Computed values

| Formula | Space group | Functional | Calculated lowest direct bandgap [eV] |
|---|---|---|---|
| Li3Sc(BO3)2 | P2_1/c | HSE06 hybrid DFT | 6.77 |